DFT results

Task: estimate the r2SCAN+U+rVV10 result for ScV2O6 in Cm (remark: the magnetic order is undecided).
Answer: total magnetic moment per atom 0.11 Bohr magnetons per atom

Q: What does r2SCAN give for Ti4Fe3Rh4Sn4 in P-43m?
A: The K_0 is 161 GPa.